Simulation summary

Formula & Space group & Case & Functional & Remark & Result \\
\hline
GaN & P63/mmc & - & rev-vdW-DF2 & doubtful & lattice constant c 7.117 Å \\
Ga2AlN3 & P3m1 & P3m1 order with 33% unlike pairs & HSEsol & doubtful: it includes the strain energy of another functional's geometry & energy relative to the P63mc order -0.061 meV/atom \\
SnGe2SiO8 & Cmm2 & - & HSE06@PBE & - & calculated band gap 3.2 eV \\
Ni3PtFe3 & R3m, No. 160 & - & EAM (force field) & without LO-TO splitting & top optical phonon 289 cm⁻¹ \\